Simulation summary

an SnS-type monolayer of GeSe, at -2% strain along the armchair axis with the other axis held, in a form with no polar shift, on the polar form's lattice by HSE06 on r2SCAN+rVV10 geometries (remark: not checked against measurements) → relative energy E_rel with the polar configuration as reference 418.52 meV per 4-atom cell